CsTlCdCl$_{6}$ [No. 149] | r2SCAN+rVV10 | electron effective mass in the ab plane: 1.6 m_0 | electron mass parallel to the c-axis: 1.5 m_0
CsAgYBr5 [C2/c] | r2SCAN+rVV10 | electron effective mass at 14° from the normal to the ab plane: 0.45 m_0 | effective mass of electrons along the crystallographic b axis: 0.71 m_0 | electron effective mass along a direction 14° from [100]: 1.1 m_0
schafarzikite-type zinc antimonite | r2SCAN | electron effective mass in the ab plane: 4.0 m_0 | electron mass parallel to the c-axis: 0.64 m_0
MoF$_{4}$ (molybdenum tetrafluoride) [No. 1] | r2SCAN+U+rVV10 | effective mass of electrons along the crystallographic b axis: 3.6 m_0